Computed values

RuOF$_3$ in No. 19, for T = 600 K / r2SCAN / phononic part of the thermal conductivity: 2.1 W/mK / lattice thermal conductivity κ$_{pure}$ of isotopically pure material: 2.1 W/mK / lattice thermal conductivity κ$_L$ for 100 nm grains: 1.8 W/mK / lattice thermal diffusivity: 0.65 mm²/s / isochoric heat capacity Cv: 3.18 MJ/(m³ K) / heat-capacity-weighted anharmonic phonon linewidth as a percentage of frequency: 3.3
YWN$_3$ in No. 161 / r2SCAN + spin-orbit coupling / intrinsic conductivity normalised by the relaxation time τ at 900 K: 0.00064 ×10¹⁸ per Ω m s
scheelite-type KIO$_4$, negative charge carriers (e⁻) / HSE06 + spin-orbit coupling / 900 K Seebeck coefficient when doped to 1e+18 carriers per cubic centimeter: -594 uV/K / 900 K Seebeck coefficient when doped to 1e+19 carriers per cubic centimeter: -396 uV/K / 900 K Seebeck coefficient when doped to 1e+20 carriers per cubic centimeter: -207 uV/K / 900 K Seebeck coefficient when doped to 1e+21 carriers per cubic centimeter: -67 uV/K
Er2OS2 in P21/c / r2SCAN / static relative permittivity: 16.4